Calculated properties

A neutral Ta vacancy (site 2 of 3) in SrTaNO2 (space group C2/m) (40-atom cell) was studied in HSE06 (remark: doubtful), where its computed maximum bandgap in the neighbourhood of the Fermi energy equals 0.484 eV and its total magnetic moment per cell equals 5 Bohr magnetons. In experiments on undoped SrTaNO2 (perovskite, I4/mcm), the optical gap is 2.1 eV (powder, from absorption onset wavelength, diffuse reflectance).

N substituting for O (site 6 of 7) in W3MoO12 (space group Cm) (8.33% N) was studied in HSE06 (remark: doubtful: the cells may differ in a second way, such as a distortion that only some of them made, so their differences needn't come from the stated change), where its computed maximum bandgap in the neighbourhood of the Fermi energy equals 0.298 eV and its computed E_gap (HOMO-LUMO) equals 0.298 eV.